Within r²SCAN+rVV10, a surface Hf atom (bonded to 5 O and 2 F, and to O of the adsorbate; 1.3 Å below the adsorbate-free surface's top heavy atom) beside intact adsorbed H2O2 on fluorinated m-HfO2(001) with 7.6 bridging F/nm² (coverage = 0.95/nm2) (remark: one of several forms of this termination; the surface is metastable, as it has a lower form) is found to have a shortest bond length Hf-O of 2.00 Å, a longest bond length Hf-O of 2.34 Å, a shortest bond length Hf-F of 2.12 Å, a longest bond length Hf-F of 2.13 Å and a bond length Hf-O (to the adsorbate) of 2.65 Å.